the aqueous half-reaction [CrO3Cl]⁻ + 2 H2O + 3 H⁺ + 3 e⁻ ⇌ [CrCl(OH)3(H2O)2]⁻ was studied in PBE0-D3(BJ)/SMD//B3LYP-D4 with 12 explicit outer waters (remark: the method's mean absolute error on like measurements is 0.19 V), where its standard reduction potential E° versus the standard hydrogen electrode equals 1.32 V.
Within HSE06-D3(BJ)//r2SCAN+rVV10 with a ωB97M-V cluster correction, the reaction GeH2(g) → GeH2* (addition to dangling bonds; the Ge atom bridges the two sites) at two bonded surface atoms (bare Ge and bare Ge) on H-covered Si(110) surface, apart from the reacting sites (A = 1.25 nm² per surface cell) (remark: not checked against measurements) is found to have an E$_{rxn}$ (product vs. separated reactants) of -2.12 eV.